Formula, Case, Functional, Remark, Adsorption energy difference from the bare surface (positive if weaker) [eV]
CH3CHOH adsorbed on the Ru(0001) surface at an ethylbenzene precoverage of 1.3 nm⁻², "1.59 nm² cell, PhEt: ethylbenzene", rev-vdW-DF2, this method missed its lab check on clean surfaces; the clean surface's cell may differ in width, 0.19
SiH4 on Si-precovered Mo(110) (10.7 Si/nm²), 1.12 nm² cell, RPBE//rev-vdW-DF2, the same calculation in rev-vdW-DF2 missed its lab check on clean surfaces; an adsorbed state may be short-lived; it may split as it lands; it binds differently on the clean surface, 1.98